Zr-doped t-HfO2 (P42/nmc) at 75% of cation sites, with dopants filling successive neighbouring cation planes perpendicular to the polar-phase c axis (stress-free, Zr24Hf8O64 cell) was studied in r²SCAN+rVV10 (remark: this method missed its lab check), where its total energy relative to the ferroelectric orthorhombic phase (Pca21) equals 40.5 meV per formula unit. Within ωB97M(2) with measured sublimation enthalpies, the reaction Ir(CH2CHCH2)3(g) + 9/2 N2H4(g) → Ir(s) + 9 HCN(g) + 12 H2(g) (remark: the same calculation in ωB97M-V missed its lab check) is found to have an enthalpy of reaction at 298 K of 6.41 eV. Within DFT-r2SCAN, a Zn atom (bonded to 5 O; to 4 O without the defect; 2.91 Å from the defect) at interstitial H (charge +1; as a hydroxyl; nearest metals Ga at 2.3 Å, Zn at 2.6 Å, Zn at 2.9 Å, Zn at 3.6 Å and Zn at 3.6 Å) in low-density amorphous InGaZnO4 (5.53 g/cm³) (remark: such values missed their lab check; a learned potential made the glass; includes a lasting rearrangement of the glass) is found to have a ⁶⁷Zn NQCC (C_Q) of -26.6 MHz and a η (EFG) of 0.60. An O atom (bonded to 1 Ga and 2 Zn; 3.91 Å from the defect) at interstitial H (charge +1; as a hydroxyl; nearest metals Ga at 2.3 Å, Zn at 2.4 Å, Zn at 2.7 Å, Zn at 2.7 Å and Ga at 3.2 Å) in a-In–Ga–Zn–O with cation ratio In:Ga:Zn = 1:3:2 was studied in DFT-r2SCAN (remark: such values missed their lab check; a learned potential made the glass), where its NQCC C_Q for ¹⁷O equals 6.01 MHz and its η (EFG) equals 0.32. tetragonal (P42/nmc) ZrO2 with Sr on 6.25% of the cation sites and compensating vacancies on 3.12% of the O sites (stress-free, one quasi-random Zr30Sr2O62 cell) was studied in DFT-PBEsol (remark: not checked against measurements), where its calculated band gap (counting any defect levels) equals 4.00 eV. the third transition state in the aqueous cleavage of the Si-N bond of Si(NH2)(OH)2-NH2 (a cluster model of silicon nitride) by HF with H3O⁺ (3 further explicit waters, etchant at 1 mol/L, its parts already together, associative path; at this point: Si-F forms and 3 H transfers) was studied in ωB97M-V/SMD//B3LYP-D4, where its Si(central)–N(leaving) Wiberg index equals 0.46, its central Si atomic charge (IAO) equals 1.84 e, its intrinsic atomic orbital (IAO) charge of the departing nitrogen equals -0.76 e and its Wiberg index of the developing Si···F bond equals 0.17. Within rev-vdW-DF2//r²SCAN+rVV10, the removal of one surface atom as Ag(g) on initially bare Ag(100), after adsorbing 0.8 Cl per nm² (1.33 nm² cell) (remark: not checked against measurements; an upper bound) is found to have an energy required for removal at the least strongly held site found, any ligands being taken from the surface of 3.10 eV. Within rev-vdW-DF2 on r²SCAN+rVV10 geometries, the reaction B-N + H2 → B-H + H-N of one molecule with one B-N bond in amorphous SiBCN containing 8 atomic percent hydrogen (modeled as Si28B24N54C8H10) (at one 1.46 Å bond picked as typical, with the attacked B bonded to 2 N and 1 C, and the leaving N to 2 B and 1 Si at angles of 113° and 137° to the bond) (remark: not checked against measurements; the glass is a bond-switching model; this glass's gap and easiest reactions may be those of defects) is found to have a pre-reactive complex energy relative to the separated reactants (free molecule and empty glass) of -0.19 eV. wurtzite AlN doped with Mg on 6.25% of cation sites and charge-compensated by vacancies on 2.08% of the N sites (stress-free, one quasi-random Al45Mg3N47 cell) was studied in r²SCAN+rVV10 (remark: this method missed its lab check), where its piezoelectric coupling coefficient kt^2 equals 8.6 %. Within ωB97X-D3(BJ), gaseous Pt(CO)3(NH3)⁺ (doublet, cation of: amminetricarbonylplatinum) is found to have a maximum C–Pt–N valence angle of 154 degrees. Zn_i in ordered Ge0.25Si0.75 in No. 115 (an ordered alloy) was studied in G0W0@r²SCAN + r²SCAN relaxation energies (remark: a lower state may be missing; not converged with the cell's size; not checked against measurements), where its trap level Et − Ev (+/0) equals 0.59 eV. Co_Zr in m-zirconia (net spin 4 μB at charge -1 and 3 μB at charge -2) was studied in DFT-HSE06 (remark: such values missed their lab check), where its Franck–Condon energy EFC in final charge state -1, from the ground-state geometry of initial charge state -2 equals 0.95 eV, its electron–phonon coupling strength (Huang–Rhys factor) in charge state -1, from the geometry of charge state -2 equals 19, its effective harmonic phonon energy of the q = -1 potential energy curve in the -1/-2 configuration coordinate diagram equals 42 meV, its Franck–Condon energy EFC in final charge state -2, from the ground-state geometry of initial charge state -1 equals 1.02 eV, its electron–phonon coupling strength (Huang–Rhys factor) in charge state -2, from the geometry of charge state -1 equals 22 and its effective harmonic phonon energy of the q = -2 potential energy curve in the -1/-2 configuration coordinate diagram equals 40 meV.